A Zn atom (bonded to 4 O; 3.53 Å from the defect) at an O vacancy holding one H (charge -1; as H on metal; the missing O was bonded to 2 In and 2 Zn; nearest metals Zn at 1.6 Å, In at 1.9 Å, Zn at 2.3 Å, In at 2.8 Å and Zn at 3.5 Å) in a-In–Ga–Zn–O with cation ratio In:Ga:Zn = 1:1:2 was studied in r2SCAN (remark: not checked against measurements; a learned potential made the glass; metals trap two of the electrons, and in HSE06 such forms are almost never as stable as charge +1; without the cell's charged background, about 0.2 eV higher per unit of positive charge; with the core hole its sign may differ), where its Zn 1s binding energy shift without final-state effects, relative to the Zn average in the defect-free film equals -0.14 eV and its initial-state zinc 1s core-electron binding energy minus that of the same atom without the defect equals -0.07 eV.
A Zn atom (bonded to 4 O; 3.15 Å from the defect) at an O vacancy holding one H (charge -1; as H on metal; the missing O was bonded to 1 In and 2 Zn; nearest metals Zn at 1.8 Å, In at 2.1 Å, Zn at 2.8 Å, Zn at 2.8 Å and Zn at 3.0 Å) in a-In–Ga–Zn–O with cation ratio In:Ga:Zn = 1:3:6 was studied in r2SCAN (remark: not checked against measurements; a learned potential made the glass; it may ionize in a larger cell; metals trap two of the electrons, and in HSE06 such forms are almost never as stable as charge +1; without the cell's charged background, about 0.2 eV higher per unit of positive charge; with the core hole its sign may differ), where its Zn 1s binding energy shift without final-state effects, relative to the Zn average in the defect-free film equals 0.14 eV and its initial-state zinc 1s core-electron binding energy minus that of the same atom without the defect equals -0.04 eV.
A Zn atom (bonded to 3 O and 1 H; to 4 O without the defect; 1.77 Å from the defect) at an O vacancy holding one H (charge +1; as H on metal; the missing O was bonded to 1 In and 3 Zn; nearest metals Zn at 1.7 Å, Zn at 1.9 Å, In at 2.2 Å, Zn at 2.5 Å and Ga at 3.6 Å) in a-In–Ga–Zn–O with cation ratio In:Ga:Zn = 1:1:4 was studied in r2SCAN (remark: not checked against measurements; a learned potential made the glass; without the cell's charged background, about 0.2 eV higher per unit of positive charge; with the core hole its sign may differ), where its Zn 1s binding energy shift without final-state effects, relative to the Zn average in the defect-free film equals 0.60 eV and its initial-state zinc 1s core-electron binding energy minus that of the same atom without the defect equals 0.81 eV.
A Zn atom (neighbours O at 1.94, 2.00 and 2.03 Å; H at 1.61 Å; nearest metal Zn at 2.71 Å; 1.61 Å from the defect) at an O vacancy holding one H (charge +1; as H on metal; the missing O was bonded to 1 In and 3 Zn; nearest metals Zn at 1.6 Å, Zn at 2.3 Å, In at 2.3 Å, Zn at 2.9 Å and Zn at 3.6 Å) in a-In-Zn-O (cation ratio In:Zn = 1:2) was studied in r2SCAN (remark: not checked against measurements; a learned potential made the glass; includes a lasting rearrangement of the glass; without the cell's charged background, about 0.2 eV higher per unit of positive charge; with the core hole its sign may differ), where its Zn 1s binding energy shift without final-state effects, relative to the Zn average in the defect-free film equals 0.56 eV and its initial-state zinc 1s core-electron binding energy minus that of the same atom without the defect equals 0.44 eV.
A Zn atom (bonded to 4 O; 3.52 Å from the defect) at an O vacancy (charge 0; the missing O was bonded to 2 In, 1 Ga and 1 Zn; nearest metals Zn at 1.4 Å, In at 2.3 Å, In at 2.4 Å, Ga at 2.4 Å and Zn at 3.5 Å) in amorphous In-Ga-Zn oxide (In:Ga:Zn = 2:1:1) was studied in r2SCAN (remark: not checked against measurements; a learned potential made the glass; it may ionize in a larger cell; with the core hole its sign may differ), where its Zn 1s binding energy shift without final-state effects, relative to the Zn average in the defect-free film equals 0.44 eV and its initial-state zinc 1s core-electron binding energy minus that of the same atom without the defect equals 0.28 eV.
Within r2SCAN, a Zn atom (bonded to 5 O; 2.70 Å from the defect) at interstitial H (charge +1; as a hydroxyl; nearest metals Ga at 2.3 Å, Zn at 2.6 Å, Zn at 2.7 Å, Ga at 2.9 Å and In at 3.1 Å) in a-InGaZnO4 (low density, 5.53 g/cc) (remark: not checked against measurements; a learned potential made the glass; without the cell's charged background, about 0.2 eV higher per unit of positive charge; with the core hole its sign may differ) is found to have a Zn 1s binding energy shift without final-state effects, relative to the Zn average in the defect-free film of 0.12 eV and an initial-state zinc 1s core-electron binding energy minus that of the same atom without the defect of 0.67 eV.
Within r2SCAN, a Zn atom (bonded to 4 O; 2.85 Å from the defect) at interstitial H (charge +1; as a hydroxyl; nearest metals Ga at 2.4 Å, Zn at 2.5 Å, Ga at 2.7 Å, Ga at 2.8 Å and Zn at 2.8 Å) in a-Ga-Zn-O (cation ratio Ga:Zn = 2:1) (remark: not checked against measurements; a learned potential made the glass; without the cell's charged background, about 0.2 eV higher per unit of positive charge; with the core hole its sign may differ) is found to have a Zn 1s binding energy shift without final-state effects, relative to the Zn average in the defect-free film of 0.21 eV and an initial-state zinc 1s core-electron binding energy minus that of the same atom without the defect of 0.60 eV.
Within r2SCAN, a Zn atom (bonded to 4 O; 3.56 Å from the defect) at interstitial H (charge -1; as H on metal; nearest metals In at 1.8 Å, Zn at 1.9 Å, In at 2.7 Å, Zn at 2.8 Å and Zn at 3.6 Å) in a-In–Ga–Zn–O with cation ratio In:Ga:Zn = 5:1:3 (remark: not checked against measurements; a learned potential made the glass; usually not the lowest form at this charge; without the cell's charged background, about 0.2 eV higher per unit of positive charge; with the core hole its sign may differ) is found to have a Zn 1s binding energy shift without final-state effects, relative to the Zn average in the defect-free film of -0.35 eV and an initial-state zinc 1s core-electron binding energy minus that of the same atom without the defect of -0.20 eV.
A Zn atom (bonded to 5 O; 3.41 Å from the defect) at an O vacancy (charge +2; the missing O was bonded to 2 In and 2 Ga; nearest metals Ga at 2.3 Å, In at 2.3 Å, Ga at 2.6 Å, In at 2.6 Å and In at 3.4 Å) in a-In–Ga–Zn–O with cation ratio In:Ga:Zn = 4:2:3 was studied in r2SCAN (remark: not checked against measurements; a learned potential made the glass; without the cell's charged background, about 0.2 eV higher per unit of positive charge; with the core hole its sign may differ), where its Zn 1s binding energy shift without final-state effects, relative to the Zn average in the defect-free film equals -0.52 eV and its initial-state zinc 1s core-electron binding energy minus that of the same atom without the defect equals 0.01 eV.
Within r2SCAN, a Zn atom (neighbours O at 1.92, 1.99, 2.00 and 2.01 Å; nearest metal Zn at 2.91 Å) in a-In–Ga–Zn–O with cation ratio In:Ga:Zn = 2:2:1 (quenched sample no. 7, free of defects) (remark: not checked against measurements; a learned potential made the glass) is found to have a Zn 1s binding energy shift without final-state effects, relative to the Zn average in the defect-free film of -0.45 eV.
A Zn atom (bonded to 5 O; 3.60 Å from the defect) at interstitial H (charge -1; as a hydroxyl; nearest metals Zn at 2.2 Å, In at 2.6 Å, Zn at 2.9 Å, In at 3.1 Å and In at 3.1 Å) in a-In-Zn-O (cation ratio In:Zn = 2:1) was studied in r2SCAN (remark: not checked against measurements; a learned potential made the glass; the structure isn't a minimum in HSE06; it may ionize in a larger cell; metals trap two of the electrons, and in HSE06 such forms are almost never as stable as charge +1; includes a lasting rearrangement of the glass; without the cell's charged background, about 0.2 eV higher per unit of positive charge; with the core hole its sign may differ), where its Zn 1s binding energy shift without final-state effects, relative to the Zn average in the defect-free film equals -0.04 eV and its initial-state zinc 1s core-electron binding energy minus that of the same atom without the defect equals 0.18 eV.
A Zn atom (bonded to 4 O; 3.17 Å from the defect) at an O vacancy (charge +2; the missing O was bonded to 1 In and 3 Zn; nearest metals In at 2.1 Å, Zn at 2.3 Å, Zn at 2.7 Å, Zn at 3.1 Å and Zn at 3.2 Å) in amorphous In-Zn oxide (In:Zn = 1:3) was studied in r2SCAN (remark: not checked against measurements; a learned potential made the glass; without the cell's charged background, about 0.2 eV higher per unit of positive charge; with the core hole its sign may differ), where its Zn 1s binding energy shift without final-state effects, relative to the Zn average in the defect-free film equals 0.67 eV and its initial-state zinc 1s core-electron binding energy minus that of the same atom without the defect equals 0.39 eV.
A Zn atom (neighbours O at 1.97, 1.97, 1.98 and 2.11 Å; nearest metal Zn at 2.79 Å; 2.51 Å from the defect) at an O vacancy (charge +2; the missing O was bonded to 1 In and 3 Zn; nearest metals Zn at 1.8 Å, Zn at 2.4 Å, Zn at 2.5 Å, Zn at 2.9 Å and In at 3.2 Å) in a-In–Ga–Zn–O with cation ratio In:Ga:Zn = 5:1:6 was studied in r2SCAN (remark: not checked against measurements; a learned potential made the glass; without the cell's charged background, about 0.2 eV higher per unit of positive charge; with the core hole its sign may differ), where its Zn 1s binding energy shift without final-state effects, relative to the Zn average in the defect-free film equals 0.14 eV and its initial-state zinc 1s core-electron binding energy minus that of the same atom without the defect equals 0.50 eV.
A Zn atom (bonded to 4 O; 2.89 Å from the defect) at interstitial H (charge -1; as H on metal; nearest metals In at 1.9 Å, In at 2.0 Å, In at 2.7 Å, Zn at 2.9 Å and In at 3.2 Å) in a-In–Ga–Zn–O with cation ratio In:Ga:Zn = 3:1:1 was studied in r2SCAN (remark: not checked against measurements; a learned potential made the glass; usually not the lowest form at this charge; includes a lasting rearrangement of the glass; without the cell's charged background, about 0.2 eV higher per unit of positive charge; with the core hole its sign may differ), where its Zn 1s binding energy shift without final-state effects, relative to the Zn average in the defect-free film equals -0.28 eV and its initial-state zinc 1s core-electron binding energy minus that of the same atom without the defect equals -0.05 eV.
Within r2SCAN, a Zn atom (bonded to 5 O; 2.72 Å from the defect) at interstitial H (charge -1; as a hydroxyl; nearest metals Zn at 2.4 Å, In at 2.7 Å, Ga at 2.7 Å, Zn at 2.7 Å and In at 2.8 Å) in amorphous In-Ga-Zn oxide (In:Ga:Zn = 1:3:2) (remark: not checked against measurements; a learned potential made the glass; metals trap two of the electrons, and in HSE06 such forms are almost never as stable as charge +1; includes a lasting rearrangement of the glass; without the cell's charged background, about 0.2 eV higher per unit of positive charge; with the core hole its sign may differ) is found to have a Zn 1s binding energy shift without final-state effects, relative to the Zn average in the defect-free film of -0.59 eV and an initial-state zinc 1s core-electron binding energy minus that of the same atom without the defect of 0.05 eV.
Within r2SCAN, a Zn atom (bonded to 5 O; to 4 O without the defect; 2.99 Å from the defect) at an O vacancy holding one H (charge -1; as H on metal; the missing O was bonded to 2 In, 1 Ga and 1 Zn; nearest metals In at 2.1 Å, Zn at 2.1 Å, Ga at 2.1 Å, In at 2.2 Å and Zn at 3.3 Å) in a-In–Ga–Zn–O with cation ratio In:Ga:Zn = 2:1:3 (remark: not checked against measurements; a learned potential made the glass; metals trap two of the electrons, and in HSE06 such forms are almost never as stable as charge +1; includes a lasting rearrangement of the glass; without the cell's charged background, about 0.2 eV higher per unit of positive charge; with the core hole its sign may differ) is found to have a Zn 1s binding energy shift without final-state effects, relative to the Zn average in the defect-free film of 0.14 eV and an initial-state zinc 1s core-electron binding energy minus that of the same atom without the defect of -0.09 eV.
A Zn atom (bonded to 4 O; to 5 O without the defect; 2.72 Å from the defect) at an O vacancy (charge +2; the missing O was bonded to 4 Zn; nearest metals Zn at 1.9 Å, Zn at 2.4 Å, Zn at 2.7 Å, Zn at 2.8 Å and Ga at 3.1 Å) in a-Ga-Zn-O (cation ratio Ga:Zn = 1:5) was studied in r2SCAN (remark: not checked against measurements; a learned potential made the glass; includes a lasting rearrangement of the glass; without the cell's charged background, about 0.2 eV higher per unit of positive charge; with the core hole its sign may differ), where its Zn 1s binding energy shift without final-state effects, relative to the Zn average in the defect-free film equals 0.04 eV and its initial-state zinc 1s core-electron binding energy minus that of the same atom without the defect equals -0.34 eV.
Within r2SCAN, a Zn atom (bonded to 4 O and 1 H; to 4 O without the defect; 1.86 Å from the defect) at interstitial H (charge -1; as H on metal; nearest metals Zn at 1.6 Å, Zn at 1.9 Å, Ga at 2.2 Å, Ga at 3.0 Å and Ga at 3.1 Å) in amorphous Ga-Zn oxide (Ga:Zn = 1:1) (remark: not checked against measurements; a learned potential made the glass; usually not the lowest form at this charge; without the cell's charged background, about 0.2 eV higher per unit of positive charge; with the core hole its sign may differ) is found to have a Zn 1s binding energy shift without final-state effects, relative to the Zn average in the defect-free film of 0.00 eV and an initial-state zinc 1s core-electron binding energy minus that of the same atom without the defect of -0.09 eV.
A Zn atom (bonded to 4 O; 3.99 Å from the defect) at an O vacancy holding one H (charge +1; as H on metal; the missing O was bonded to 3 Ga; nearest metals Ga at 1.7 Å, Ga at 2.7 Å, Zn at 3.2 Å, Ga at 3.3 Å and Zn at 3.5 Å) in a-In–Ga–Zn–O with cation ratio In:Ga:Zn = 1:2:1 was studied in r2SCAN (remark: not checked against measurements; a learned potential made the glass; without the cell's charged background, about 0.2 eV higher per unit of positive charge; with the core hole its sign may differ), where its Zn 1s binding energy shift without final-state effects, relative to the Zn average in the defect-free film equals -0.32 eV and its initial-state zinc 1s core-electron binding energy minus that of the same atom without the defect equals 0.12 eV.
A Zn atom (bonded to 5 O; to 4 O without the defect; 2.76 Å from the defect) at an O vacancy (charge +2; the missing O was bonded to 3 In and 1 Zn; nearest metals In at 2.4 Å, In at 2.5 Å, In at 2.6 Å, Zn at 2.8 Å and In at 3.5 Å) in a-In–Ga–Zn–O with cation ratio In:Ga:Zn = 3:1:2 was studied in r2SCAN (remark: not checked against measurements; a learned potential made the glass; without the cell's charged background, about 0.2 eV higher per unit of positive charge; with the core hole its sign may differ), where its Zn 1s binding energy shift without final-state effects, relative to the Zn average in the defect-free film equals 0.33 eV and its initial-state zinc 1s core-electron binding energy minus that of the same atom without the defect equals 0.29 eV.
A Zn atom (bonded to 4 O; 2.98 Å from the defect) at interstitial H (charge -1; as H on metal; nearest metals Ga at 1.7 Å, Ga at 1.8 Å, In at 2.7 Å, Zn at 3.0 Å and Ga at 3.3 Å) in a-In–Ga–Zn–O with cation ratio In:Ga:Zn = 2:1:2 was studied in r2SCAN (remark: not checked against measurements; a learned potential made the glass; usually not the lowest form at this charge; without the cell's charged background, about 0.2 eV higher per unit of positive charge; with the core hole its sign may differ), where its Zn 1s binding energy shift without final-state effects, relative to the Zn average in the defect-free film equals 0.00 eV and its initial-state zinc 1s core-electron binding energy minus that of the same atom without the defect equals -0.22 eV.